formula  system  functional  remark  core-level Ir 4f7/2 binding energy (from the Fermi level, calibrated to one measured line) [eV]  core-level Ir 4f7/2 binding-energy shift (relative to the substrate's own line) [eV]  initial-state part of the Ir 4f7/2 shift (relative to the substrate's own line) [eV]  final-state (screening) part of the Ir 4f7/2 shift (relative to the substrate's own line) [eV]
pristine iridium (111) substrate  surface Ir atom (bonded to 9 Ir, and to 2 C of the adsorbate; 0.2 Å above the adsorbate-free surface's top heavy atom; one of 2 alike) beside intact adsorbed pyrrole, coverage 0.98 × 10¹⁴ cm⁻²  r²SCAN ΔSCF on r²SCAN+rVV10 geometries  its lab check passed, but had no case like this  60.73  -0.08  -0.32  0.24